Computed values

Crystal & Symmetry & System & Method & Remark & Result \\
\hline
ferroelectric lithium niobate & - & substitutional Mn impurity at the Nb site & HSE06 & this charge state isn't settled & minimum Mn–O interatomic distance in charge state -4 2.06 Å; off-center displacement of Mn (charge state -4) 0.05 Å \\
HfSiO4 & I41/amd & interstitial Mn & HSE06 & - & minimum Mn–O interatomic distance in charge state +4 1.84 Å; minimum Mn–O interatomic distance in charge state +3 1.83 Å; minimum Mn–O interatomic distance in charge state +2 1.96 Å; minimum Mn–O interatomic distance in charge state +1 2.00 Å; minimum Mn–O interatomic distance in charge state 0 2.05 Å; minimum Mn–O interatomic distance in charge state -1 1.95 Å \\